Task: estimate the r2SCAN result for the gallium–yttrium complex (GaAl–YAl) in wurtzite aluminum nitride (charge 0, atom: Ga with 4 N at 1.93 to 1.95 Å, part of the defect).
Answer: Ga Bader charge q (ground state) 1.59 e

Q: What does LAK on r2SCAN geometries give for an In atom (bonded to 6 O; 2.52 Å from the defect) at an O vacancy holding two H (charge +2; as one H on metal and a hydroxyl; the missing O was bonded to 2 In and 2 Ga; nearest metals Ga at 2.0 Å, In at 2.3 Å, Ga at 2.3 Å, In at 3.0 Å and In at 3.3 Å) in amorphous In-Ga oxide (In:Ga = 1:1) (remark: such values missed their lab check, which had only other elements; a learned potential made the glass)?
A: The nuclear quadrupole interaction constant C_Q(¹¹⁵In) is 106 MHz.

Q: What does TASK give for interstitial C near the interface of SiO2 on Si3N4 (1.3 Å into the amorphous SiO2 from interface 2, bonded to 1 N + 1 O + 1 Si at charge +2, bonded to 1 O + 2 Si at charge -2) (remark: one site in one model; the defect moves or rebonds away from this site; its depth differs with its charge; the same calculation in HSE06 missed its lab check)?
A: The disproportionation energy U_eff for 2 D^q → D^(q+1) + D^(q−1), q = +1 is -1.60 eV and the disproportionation energy U_eff for 2 D^q → D^(q+1) + D^(q−1), q = 0 is 3.58 eV.

Q: What does r2SCAN ΔSCF on r2SCAN+rVV10 geometries give for a surface In atom (bonded to 5 O, and to O of the adsorbate; 1.3 Å below the adsorbate-free surface's top heavy atom) beside reacted acetylacetone (enol) (split into C5H7O2 (on In) and H (on O)) on hydroxylated (111) surface of bixbyite-type In2O3 with a bridging OH coverage of 3.4 nm⁻² (coverage 0.56 per nm²) (remark: its calibration, in a metal, may not carry over; other products may be lower)?
A: The EB(In 3d5/2) (adsorbate-free surface E_vac = 0, calibrated to one experimental line) is 448.74 eV.